Crystal & Symmetry & Case & Method & Remark & Result \\
\hline
RuAl & No. 221 & Mn on the Al site, isostructural with CsCl, 108 atomic sites per supercell & r²SCAN & not checked against measurements; the lone Mn would take another site where the host is poor in Ru & stabilization energy relative to Mn occupying Ru's site, at the Ru-rich limit 0.58 eV \\
NiAl & No. 221 & H interstitial defect, isostructural with CsCl, 108 atomic sites per supercell & r²SCAN & not checked against measurements; the lone H has another site of nearly the same energy & formation-energy difference E$_{f}$(off-centre H on vacant Al site) − E$_{f}$(this configuration), with equal chemical-potential offsets Δμ for the host elements 1.43 eV; formation-energy difference E$_{f}$(off-centre H on vacant Ni site) − E$_{f}$(this configuration), with equal chemical-potential offsets Δμ for the host elements 0.04 eV \\